Cr3KO8 in P-1, no. 2, neutral Cr-site vacancy (VCr) (4-fold site), supercell size: 36 atoms | r2SCAN+rVV10 | M_tot per cell: 5 Bohr magnetons | maximum local spin moment: 2.369 Bohr magnetons
Pd2Ta in Immm, no. 71, substitutional Sb on the Pd site (SbPd), 1 of 18 replaced | DFT-r2SCAN | density of electronic states g(E) within roughly 0.4 eV on either side of the Fermi level: 0.500 states/eV per atom
(0001) Ga2Mn2Si surface in P-3m1, no. 164, 14.9-Å-thick slab | DFT-HSE06 | net magnetization: 1.41 μB/atom
ordered Pt3Si0.25Ge0.75 in P-42m, no. 111 | PET-OMat-S (machine-learned potential) (remark: doubtful: the cell and its end members may not have kept one structure) | alloy formation enthalpy from the I4/mcm parent compounds Pt3Ge and Pt3Si: 1.764 meV per atom
Hf2Mo2C3 in C2/m, (110) surface, 9.0 Å film | DFT-r2SCAN | average nearest-neighbor distance: 2.109 angstrom | film thickness t from the outermost nuclear positions: 8.108 angstrom | shortest interatomic distance: 2.023 angstrom
(11-20) CSc2 surface in P-3m1, no. 164, 9.9-Å-thick slab | DFT-HSE06 | calculated VBM–CBM gap: 0.00 eV
Sc3Te4 in C2/m, no. 12 | DFT-r2SCAN | E_f: -1.46 eV per atom
cubic Na3PSe4, substitutional Sb on the Se site (SbSe), 1 of 16 replaced | DFT (LDA) (remark: doubtful: it includes the strain energy of another functional's geometry) | substitution energy: 2.14 eV
Co4Pd8NiPt3 in R3m | EAM (force field) | elastic tensor component C44: 54.34 GPa | highest Γ-point phonon frequency of the simulation cell: 255.5 cm⁻¹ | ν (Hill average): 0.365 | isotropic aggregate V_P: 4.754 km s⁻¹ | speed of sound (shear waves, polycrystal): 2.190 km s⁻¹ | θ_D from elastic constants: 307.4 K
AgInTe4Zn2 in I-42m, no. 121, substitutional Pb on the In site (PbIn), 1 of 4 replaced | DFT-r2SCAN (remark: doubtful) | M_tot per cell: 0.500 Bohr magnetons | maximum local spin moment: 0.061 Bohr magnetons
Se10Sn4Ta in P-3m1, no. 164, neutral Sn-site vacancy (VSn) (site 2 of 2), supercell size: 45 atoms | vdW-DF3-opt2 (remark: doubtful: the cells may differ in a second way, such as a distortion that only some of them made, so their differences needn't come from the stated change) | density of electronic states g(E) within roughly 0.4 eV on either side of the Fermi level: 0.215 states/eV per atom
(11-20) Co5FePd2 surface in P3m1, no. 156, 5.1-Å-thick slab | DFT-HSE06 (remark: doubtful: the cells may be in different spin or electronic states, so their differences needn't come from the stated change) | electron work function: 4.44 eV
AuH3Ti3 in Pm-3n, no. 223, substitutional W on the Ti site (WTi), 1 of 12 replaced | DFT-HSE06 | density of electronic states g(E) within roughly 0.4 eV on either side of the Fermi level: 0.291 states/eV per atom
AsMoNi in P-62m, no. 189, substitutional P on the As site (PAs) (3-fold site), 1 of 9 replaced | DFT (LDA) | density of electronic states g(E) within roughly 0.4 eV on either side of the Fermi level: 0.715 states/eV per atom
ordered PtS0.5Se0.5 in P-4m2, no. 115, substitutional Sb on the S site (SbS), 1 of 8 replaced | vdW-DF2 (remark: doubtful: it includes the strain energy of another functional's geometry) | substitution energy: 1.49 eV
ordered Zr0.5Ti0.5VSi4 in P1, no. 1, neutral vanadium-site vacancy (v_V) (10-fold site), supercell size: 36 atoms | DFT-HSE06 | density of electronic states g(E) within roughly 0.4 eV on either side of the Fermi level: 0.281 states/eV per atom
O6SbSr3 in R-3, no. 148 | MS-PBEl | density of electronic states g(E) within roughly 0.4 eV on either side of the Fermi level: 0.850 states/eV per atom
BaIn2Rh in Cmcm, no. 63 | DFT-r2SCAN | E_f: -0.59 eV per atom
(100) Br2Cl2Cs2Pb surface in I4/mmm, no. 139, 5.6-Å-thick slab | DFT (LDA) (remark: doubtful: it includes the strain energy of another functional's geometry) | surface energy per unit area: 0.15 J m-2
P2STe2 in C2/m, no. 12 | r2SCAN+D3(BJ) | bulk modulus B_0: 39 GPa
Al3Hf3Rh2 in P-62m, no. 189, neutral Hf-on-Rh antisite defect (HfRh), vs. pure elements, 24 atoms/cell | DFT-PBEsol | formation energy: 3.62 eV
(110) BiGaGe2 surface in I-42d, no. 122, 8.5-Å-thick slab | PET-OMat-S (machine-learned potential) | surface energy per unit area: 0.53 J m-2
Ge2Y3 in P4/mbm, no. 127 | DFT-PBEsol | E_f: -0.86 eV per atom
(11-20) ordered In0.5Ga1.5NAs surface in R3m, no. 160, 5.4-Å-thick slab | DFT-r2SCAN | surface energy per unit area: 0.33 J m-2